Computed values

Task: estimate the ωB97X-D3(BJ) result for gaseous ReOF5 (name: pentafluorooxorhenium).
Answer: largest F-Re-O angle 180 degrees